First-principles data

formula & system & functional & shortest bond length Al-O [Å] & longest bond length Al-O [Å] & bond length Al-C (to the adsorbate) [Å] \\
\hline
bare, unpassivated (0001) surface of the α polymorph of Al$_2$O$_3$ & surface Al atom (bonded to 3 O, and to C of the adsorbate; 0.4 Å above the adsorbate-free surface's top heavy atom) beside intact adsorbed AlMeCl2, areal coverage of 0.73 per square nanometer & r²SCAN+rVV10 & 1.71 & 1.79 & 2.14 \\